Computed values

Compound; Symmetry; System; Method; Share of the heat-carrying phonons' scattering that is by four-phonon collisions at 600 K by the Boltzmann equation in HSE06 [%]; Free path beyond which half of the heat is carried at 600 K by the Boltzmann equation in HSE06 [nm]
SrV4O9; P4/n; temperature: 600; HSE06; 12.7; 19.1